Simulation summary

At the r2SCAN level, a neutral vacancy on the Cr sublattice (VCr) in Cr₂MnSe₄ in No. 2 (28-atom host supercell) (remark: doubtful: the moment doesn't fit the electron count, so bands are partly filled on this k-mesh) shows a net μ_spin per cell of 2.227 μB and a maximum atom-resolved spin moment of 4.028 μB.
At the r2SCAN+rVV10 level, a neutral vacancy on the Sr sublattice (v_Sr) (site 2 of 2) in VSr₃N₃ in No. 63 (28-atom host supercell) shows a net μ_spin per cell of 2 μB and a maximum atom-resolved spin moment of 0.497 μB.